DFT results

## Bi on Se's site in free-standing monolayer 2H-WSe2
r2SCAN+rVV10 results
remark: a lower bound, as the guest's own compounds aren't counted; not checked against measurements
neutral defect formation energy under W-rich conditions, with μ_Bi referenced to solid Bi: 1.79 eV
neutral defect formation energy under Se-rich conditions, with μ_Bi referenced to solid Bi: 2.61 eV